Al<sub>3</sub>AsP<sub>2</sub> in Cc, #9 by DFT (PBEsol) → ε<sub>s</sub> 10.9
Ba<sub>5</sub>Ga<sub>5</sub>Si in P-6m2, #187, neutral Si on the Ga site (4-fold site), vs. pure elements, 33 atoms/cell by DFT (PBEsol) → formation energy E<sub>f</sub> 0.13 eV
CoCrFeO4 in Imma, neutral O interstitial, 28-atom cell by DFT (r2SCAN) (remark: not the ground state) → displacement d<sub>max</sub> of the most displaced host atom 0.761 Å
WPt<sub>6</sub>Au in P4/mmm, #123, neutral W on the Au site, calculated in a cell of 32 atoms by r²SCAN+SOC → density of states within about 0.4 eV of the Fermi energy 0.648 states/eV per atom